Crystal; Symmetry; Theory; Remark; Result
Hg2Ge2P3As; C2; PET-OMat-S (machine-learned potential); without LO-TO splitting; maximum zone-center phonon frequency (no LO-TO splitting) 349 cm^-1
LaCo2Si2; Fmmm; HSE06; -; calculated band-gap energy 0.00 eV
CaScCu2Al2; P-3m1; PBEsol; -; "bulk resistivity × MFP, basal plane 13.85 10⁻¹⁶ Ω m²; ρλ along the c-axis 18.10 10⁻¹⁶ Ω m²; Poisson's ratio (Hill) 0.230; longitudinal sound velocity v_l (polycrystalline) 5.642 km s⁻¹; transverse wave speed c_T in a polycrystalline solid 3.340 km s⁻¹; Θ_D (elastic) 415.1 K"
Cu3Ge; Pm-3m; r²SCAN; -; electrical resistivity at 300 K 5.9 μΩ-cm